r2SCAN+rVV10 with HSE06 band edges predicts that Te_I in ScI3 in R-3 (growth conditions most conducive to defect formation) has a defect formation energy at the valence band maximum (q = +3) of 1.32 eV, a defect formation energy at the valence band maximum (q = +2) of 0.82 eV, a defect formation energy at the valence band maximum (q = +1) of 0.67 eV, a defect formation energy at the valence band maximum (q = 0) of 1.28 eV and a defect formation energy at the valence band maximum (q = -1) of 2.66 eV.

r2SCAN with HSE06 band edges predicts that As_P in β-CdP2 in P4_32_12 (Wyckoff position 8b at (0.19, 0.71, 0.43), most favourable chemical potential limit for the defect) has a defect formation energy at the valence band maximum (q = 0) of 0.12 eV.

r2SCAN with HSE06 band edges predicts that O_Se in Ag5(PO4)Se in P4/nmm (growth conditions most conducive to defect formation) has a defect formation energy at the valence band maximum (q = 0) of 1.68 eV, a defect formation energy at the valence band maximum (q = -1) of 2.91 eV and a defect formation energy at the valence band maximum (q = -2) of 4.54 eV.

r2SCAN with HSE06 band edges predicts that V_Sc in Sc2TeO6 in P4_2/mnm (growth conditions most conducive to defect formation) (remark: further charges may be stable) has a defect formation energy at the valence band maximum (q = +3) of 5.30 eV, a defect formation energy at the valence band maximum (q = +1) of 5.50 eV, a defect formation energy at the valence band maximum (q = 0) of 6.62 eV, a defect formation energy at the valence band maximum (q = -1) of 7.96 eV, a defect formation energy at the valence band maximum (q = -2) of 8.64 eV and a defect formation energy at the valence band maximum (q = -3) of 10.07 eV.

r2SCAN with HSE06 band edges predicts that Cr on Ga's site in La2GaN3 in C2/c (in equilibrium with the phases into which the crystal would decompose) (remark: further charges may be stable) has a defect formation energy at the valence band maximum (q = +3) of -4.07 eV, a defect formation energy at the valence band maximum (q = +2) of -2.65 eV, a defect formation energy at the valence band maximum (q = +1) of -1.10 eV, a defect formation energy at the valence band maximum (q = 0) of 1.13 eV, a defect formation energy at the valence band maximum (q = -1) of 3.51 eV and a defect formation energy at the valence band maximum (q = -2) of 5.85 eV.

r2SCAN with HSE06 band edges gives N on O's site in delafossite CuScO2 in R-3m (in the growth that favours it most) (remark: further charges may be stable) a defect formation energy at the valence band maximum (q = 0) of 4.25 eV and a defect formation energy at the valence band maximum (q = -1) of 4.99 eV.

r2SCAN with HSE06 band edges gives Pt_Zr in polar orthorhombic ZrO2 (growth conditions most conducive to defect formation) a defect formation energy at the valence band maximum (q = -4) of 15.37 eV.

r2SCAN+rVV10 with HSE06 band edges predicts that Sm on Hg's site in HgCdS2 in Pmn21 (in the growth that favours it most) has a defect formation energy at the valence band maximum (q = +1) of -0.02 eV, a defect formation energy at the valence band maximum (q = 0) of 1.21 eV and a defect formation energy at the valence band maximum (q = -1) of 3.21 eV.